Simulation summary

- CaCuAsO4 (space group Imma, no. 74): DFT (r2SCAN) magnitude of C_Q(Cu) 48.8 MHz, highest zero-field quadrupole resonance frequency of the Cu nuclei 27.8 MHz, electric field gradient (EFG) V_zz at arsenic nuclei -9.91 ×10²¹ V/m², asymmetry parameter of the electric field gradient at As 0.69, magnitude of C_Q(As) 74.5 MHz, highest zero-field quadrupole resonance frequency of the As nuclei 40.1 MHz
- CaNiP4O12 (space group C2/c, no. 15): r2SCAN+U magnitude of C_Q(Ni) 6.05 MHz, highest zero-field quadrupole resonance frequency of the Ni nuclei 3.05 MHz
- RaSrLuBiO6 (space group Pc): DFT (r2SCAN) magnitude of C_Q(Bi) 20.4 MHz, highest zero-field quadrupole resonance frequency of the Bi nuclei 3.22 MHz
- TaPd3Zn2 (space group P4/mmm): DFT (r2SCAN) magnitude of C_Q(Zn) 2.00 MHz, highest zero-field quadrupole resonance frequency of the Zn nuclei 0.600 MHz
- RbReO3S (space group P21/c): DFT (r2SCAN) magnitude of C_Q(Re) 117 MHz, highest zero-field quadrupole resonance frequency of the Re nuclei 31.4 MHz, electric field gradient (EFG) V_zz at sulfur nuclei 4.81 ×10²¹ V/m², asymmetry parameter of the electric field gradient at S 0.09, magnitude of C_Q(S) 8.07 MHz, highest zero-field quadrupole resonance frequency of the S nuclei 4.04 MHz
- Cs2BaHgBr6 (space group P2_1/c, no. 14): r2SCAN+rVV10 magnitude of C_Q(Ba) 9.13 MHz, highest zero-field quadrupole resonance frequency of the Ba nuclei 5.01 MHz
- Ce2CoTiS5 (space group Cmc2_1, no. 36): DFT (r2SCAN) magnitude of C_Q(Ti) 7.69 MHz, highest zero-field quadrupole resonance frequency of the Ti nuclei 1.53 MHz
- C8H18BrNO2SZn (space group P-1, no. 2): r2SCAN+rVV10 magnitude of C_Q(Zn) 24.1 MHz, highest zero-field quadrupole resonance frequency of the Zn nuclei 6.92 MHz, electric field gradient (EFG) V_zz at sulfur nuclei -21.0 ×10²¹ V/m², asymmetry parameter of the electric field gradient at S 0.44, magnitude of C_Q(S) 35.3 MHz, highest zero-field quadrupole resonance frequency of the S nuclei 18.2 MHz
- BaBiAlS4 (space group P2_1/m, no. 11): r2SCAN+rVV10 magnitude of C_Q(Bi) 247 MHz, highest zero-field quadrupole resonance frequency of the Bi nuclei 39.4 MHz, electric field gradient (EFG) V_zz at aluminum nuclei -0.68 ×10²¹ V/m², asymmetry parameter of the electric field gradient at Al 0.45, magnitude of C_Q(Al) 2.40 MHz, highest zero-field quadrupole resonance frequency of the Al nuclei 0.695 MHz
- BaCrF6 (space group C2/m, no. 12): r2SCAN+U magnitude of C_Q(Cr) 40.5 MHz, highest zero-field quadrupole resonance frequency of the Cr nuclei 20.4 MHz
- La2PdCuZn4 (space group Amm2, no. 38): DFT (r2SCAN) magnitude of C_Q(Cu) 40.7 MHz, highest zero-field quadrupole resonance frequency of the Cu nuclei 20.4 MHz
- Rb2KVF6 (space group C2/m, no. 12): r2SCAN+U magnitude of C_Q(K) 0.962 MHz, highest zero-field quadrupole resonance frequency of the K nuclei 0.529 MHz, electric field gradient (EFG) V_zz at vanadium nuclei 8.50 ×10²¹ V/m², asymmetry parameter of the electric field gradient at V 0.19, magnitude of C_Q(V) 10.7 MHz, highest zero-field quadrupole resonance frequency of the V nuclei 2.28 MHz
- Ni14CuGa (space group Amm2): DFT (r2SCAN) magnitude of C_Q(Ga) 6.52 MHz, highest zero-field quadrupole resonance frequency of the Ga nuclei 3.37 MHz
- Mg14NiBi (space group P-6m2, no. 187): DFT (r2SCAN) magnitude of C_Q(Bi) 126 MHz, highest zero-field quadrupole resonance frequency of the Bi nuclei 21.0 MHz
- ZrNi6Al (space group P4/mmm, no. 123): DFT (r2SCAN) magnitude of C_Q(Al) 0.921 MHz, highest zero-field quadrupole resonance frequency of the Al nuclei 0.276 MHz
- B19 ZrPd: DFT (r2SCAN) magnitude of C_Q(Pd) 48.1 MHz, highest zero-field quadrupole resonance frequency of the Pd nuclei 13.4 MHz
- KTlHfCl6 (space group P-31c, no. 163): r2SCAN+rVV10 magnitude of C_Q(Cl) 13.5 MHz, highest zero-field quadrupole resonance frequency of the Cl nuclei 6.87 MHz
- C2H13B11KNO (space group C2/m, no. 12): r2SCAN+rVV10 magnitude of C_Q(O) 8.16 MHz, highest zero-field quadrupole resonance frequency of the O nuclei 2.36 MHz, electric field gradient (EFG) V_zz at nitrogen nuclei -7.32 ×10²¹ V/m², asymmetry parameter of the electric field gradient at N 0.56, magnitude of C_Q(N) 3.62 MHz, highest zero-field quadrupole resonance frequency of the N nuclei 3.22 MHz
- C14H10O2N2Br2 (space group P-1, no. 2): r2SCAN+rVV10 magnitude of C_Q(N) 4.22 MHz, highest zero-field quadrupole resonance frequency of the N nuclei 3.62 MHz, electric field gradient (EFG) V_zz at bromine nuclei 73.5 ×10²¹ V/m², asymmetry parameter of the electric field gradient at Br 0.06, magnitude of C_Q(Br) 549 MHz, highest zero-field quadrupole resonance frequency of the Br nuclei 275 MHz
- Mg2GaSn (space group P4/mmm, no. 123): DFT (r2SCAN) magnitude of C_Q(Ga) 16.4 MHz, highest zero-field quadrupole resonance frequency of the Ga nuclei 8.21 MHz, electric field gradient (EFG) V_zz at tin nuclei -9.53 ×10²¹ V/m², asymmetry parameter of the electric field gradient at Sn 0.00
- YFeCoSi2 (space group I-4m2): DFT (r2SCAN) magnitude of C_Q(Co) 15.8 MHz, highest zero-field quadrupole resonance frequency of the Co nuclei 3.39 MHz, electric field gradient (EFG) V_zz at silicon nuclei 2.74 ×10²¹ V/m², asymmetry parameter of the electric field gradient at Si 0.37
- Ce2Hf2O5S2 (space group I4/mmm, no. 139): DFT (r2SCAN) magnitude of C_Q(S) 0.594 MHz, highest zero-field quadrupole resonance frequency of the S nuclei 0.307 MHz
- CaLa2Ga2 (space group P4/mbm, no. 127): DFT (r2SCAN) magnitude of C_Q(La) 72.7 MHz, highest zero-field quadrupole resonance frequency of the La nuclei 15.4 MHz, electric field gradient (EFG) V_zz at gallium nuclei -1.21 ×10²¹ V/m², asymmetry parameter of the electric field gradient at Ga 0.02, magnitude of C_Q(Ga) 5.02 MHz, highest zero-field quadrupole resonance frequency of the Ga nuclei 2.51 MHz
- MgPd2Si (space group Pnma, no. 62): DFT (r2SCAN) magnitude of C_Q(Pd) 77.6 MHz, highest zero-field quadrupole resonance frequency of the Pd nuclei 21.2 MHz, electric field gradient (EFG) V_zz at silicon nuclei 1.83 ×10²¹ V/m², asymmetry parameter of the electric field gradient at Si 0.67